Computed values

Rb2BaSn2Se4 (#12) was studied in HSE, where its lattice constant a equals 18.64 angstrom, its unit cell dimension b equals 4.310 angstrom, its cell length c equals 8.905 angstrom, its volumetric mass density equals 4.508 g/cm3, its mean nearest-neighbour distance equals 2.927 angstrom and its β (conventional cell) equals 117.5 °. Within HSE, NaBa2O6At (#225) (-1.2% uniaxial strain along [001]) is found to have a calculated minimum direct energy gap of 2.897 eV, an E(ε) − E(0) of 0.989 meV/atom and a tension-positive uniaxial stress of -1.631 GPa. Within r²SCAN, Co4CuSe8 (#216) (-0.5% biaxial strain in the (111) plane) is found to have a lattice constant a of 9.863 angstrom, a volumetric mass density of 6.445 g/cm3, a mean nearest-neighbour distance of 2.339 angstrom, a shortest Se–neighbor distance in the first coordination shell of 2.331 angstrom, a maximum first-shell Se–neighbour separation r_max of 2.388 angstrom and a lattice strain perpendicular to the (111) planes of 0.584 %. Experiment gives CdO (Fm-3m) a refractive index of 2.49 (at 670.8 nm, 298 K). Within rev-vdW-DF2, rock-salt cadmium oxide is found to have a reflectance at 589 nm of 22.30 %, a refractive index n (λ = 589 nm) of 2.649, an extinction coefficient at 589 nm of 0.567, a refractive index n (λ = 193 nm) of 1.689 and an extinction coefficient at 193 nm of 1.413. K2LiBi (#63) was studied in PET-MAD-S 1.6 (machine-learned potential), where its wavenumber of the lowest-lying optical phonon at the Brillouin zone centre (negative if imaginary) equals 44.48 cm-1. Within GGA-PBEsol, In5AlP3Sb3 (Amm2) (remark: without LO-TO splitting) is found to have a highest-frequency Γ mode without LO–TO splitting of 295 cm-1. Within CAM-B3LYP, C20H14N4 (#2) (at 6 GPa) is found to have a calculated band gap of 5.03 eV. Within r²SCAN+D3(BJ), titanium diselenide (#186) (+1.6% biaxial strain in the (0001) plane) is found to have an electronic density of states near the Fermi level (within about 0.2 eV) of 0.237 states/eV per atom, an E(ε) − E(0) of 4.630 meV/atom and an average in-plane stress (tensile positive) of 2.117 GPa. Within HSE, CrPtF6 (#163) (on the lattice of CoPtF6) is found to have a calculated band gap of 1.20 eV. Within GGA-PBEsol, zinc germanium phosphide (#160) is found to have an electronic density of states near the Fermi level (within about 0.2 eV) of 0.125 states/eV per atom. Within AM05, SnGe3Pb6 (Imm2) is found to have an electronic density of states near the Fermi level (within about 0.2 eV) of 0.208 states/eV per atom. Within MACE-MPA-0 (machine-learned potential), IrPb2 (#12) is found to have a wavenumber of the lowest-lying optical phonon at the Brillouin zone centre (negative if imaginary) of 49.45 cm-1.